First-principles data

At the r2SCAN on r2SCAN+rVV10 geometries level, a free-standing (110)-cut membrane of rutile-structured TiO<sub>2</sub> (P42/mnm) comprising 4 cationic layers (2×1 slab, coverage of 2 HF per 38 Å² on each face) (remark: not checked against measurements; these methods wrongly put other TiO2 phases below rutile) shows a total energy referenced to the bulk P42/mnm rutile phase and isolated HF molecules (T = 0 K) of -141.9 meV per cation.